Simulation summary

In4HgTe3 (Cmmm) by DFT-r2SCAN => V/N 30.1 Å3/atom
Cs$_{2}$NiTeO$_{6}$ (P-3m1, trigonal), at 8 GPa by DD-RSH-CAM => calculated band gap E$_{g}$ 5.03 eV
LaAuTe$_{2}$ (Pc, monoclinic) by MS2 => calculated band gap E$_{g}$ 1.36 eV
Co$_{2}$Al (P6$_{3}$/mmc, hexagonal) by PBEsol+DMFT => largest long-lived d-shell local moment in the paramagnetic state 0.708 μ_B, max. d-shell μ$_{inst}$ 1.537 μ_B, quasiparticle mass enhancement 1/Z 1.965
Ir$_{4}$Sb$_{4}$TeS$_{3}$ (R3, rhombohedral), with the lattice vectors of Ir$_{4}$Bi$_{4}$TeS$_{3}$ by MS-B86bl => strong-absorption onset (α = 10 μm⁻¹) 1.652 eV, reflectance at 589 nm 51.08 %, real part of the complex refractive index at 589 nm 5.417, extinction coefficient at 589 nm 1.766, real part of the complex refractive index at 193 nm 1.581, extinction coefficient at 193 nm 2.467
PbGe$_{3}$Se$_{6}$ (Pm, monoclinic), sheared by +6.75% between the [100] and [010] axes by MVS => calculated band gap E$_{g}$ 0.00 eV
La$_{2}$AgAuO$_{4}$ (P-1, triclinic), +2% [010] uniaxial strain by DD-r²SCANH => calculated direct gap E$_{g}$,dir 3.441 eV
HfZrCN (P4mm, tetragonal) by optB86b-vdW => reflectance at 589 nm 33.26 %, real part of the complex refractive index at 589 nm 1.712, extinction coefficient at 589 nm 1.705, real part of the complex refractive index at 193 nm 2.223, extinction coefficient at 193 nm 1.887
Pd$_{2}$CoNiSb$_{8}$ (P-1, triclinic), +1.5% (001) biaxial strain, out-of-plane dimension fixed by DFT-r2SCAN => average DOS within approximately ±0.4 eV of the Fermi level 0.442 states/eV per atom, strain-induced change in total energy 6.912 meV per atom, avg. in-plane stress (+ = tension) 3.192 GPa
HfZrIr$_{2}$Co$_{2}$Pb$_{2}$ (P-4m2, tetragonal) by DFT-r2SCAN (remark: doubtful: it relaxed to a cell whose proportions differ from the given one's by over 8%) => formation energy -0.28 eV atom⁻¹
Co$_{3}$Rh$_{5}$ (P4/mmm, tetragonal) by DFT-r2SCAN (remark: doubtful) => V/N 13.0 Å3/atom
TaNi$_{4}$Al$_{5}$ (P4/mmm, tetragonal) by DFT-HSE06 (remark: doubtful: it includes the strain energy of another functional's geometry) => formation energy -0.66 eV atom⁻¹
Cd3ZnSe4 (P-43m), on the lattice of Cd3ZnS4 by DFT-PBEsol => average electron effective mass 0.08 m_e
Sc$_{2}$GeAt$_{2}$ (R-3m, rhombohedral) by r²SCAN+D3(BJ) => calculated band gap E$_{g}$ 0.15 eV
MgZn$_{2}$F$_{6}$ (P-31m, trigonal) by DFT-PBEsol => Hill shear modulus 41.64 GPa, Hill-averaged Young's modulus 109.8 GPa, C11 162.3 GPa, C12 83.59 GPa, C13 78.21 GPa
NaTiS2 (P-3m1), at 10 GPa by DFT-r2SCAN => unit cell dimension a 3.379 Å, c 6.523 Å, theoretical density 3.474 g/cm^3, mean nearest-neighbour distance 2.485 Å, minimum distance from Ti to its nearest neighbors 2.423 Å, distance from Ti to its farthest first-shell neighbor 2.423 Å